First-principles data

- Ru substituting for Ti at the (113) twin boundary in C54 TiSi2, 1.4 solute atoms per nm², with a the shortest axis and c the longest: r2SCAN minimum Ru-Si internuclear distance 2.39 Å, Q_Bader of solute Ru -1.02 e, solute-induced expansion normal to the boundary (relative to the clean boundary) 0.00 Å